SiO2 [I-42d] was studied in HSE, where its calculated bandgap energy equals 7.72 eV. Experimentally, SiO2 (amorphous, fused silica) has a band gap of 9.0 eV (298 K).
Within HSE, Ge3Si4C7 [R3m] is found to have an average volume per atom of 10.9 Å3/atom.